Simulation summary

LAK on r2SCAN geometries predicts that rutile GeO2 (P42/mnm) with Nb on 6.25% of the Ge sites (2.2×10²¹ cm⁻³) (periodic array of neutral dopants, at the undoped r2SCAN lattice, no spin-orbit coupling) (remark: not checked against measurements) has a mean position of the majority-spin Nb d resonance in the conduction band with respect to the valence band top of 4.25 eV, an onset of the majority-spin Nb d-derived states in the conduction band above the VBM of 3.96 eV, an upper band edge of the majority-channel Nb d states in the conduction band relative to the VBM of 4.52 eV, a filling of the majority-spin niobium d level in the conduction band of 0.0 % and a niobium share of the majority-spin Nb d band in the conduction band of 75 %.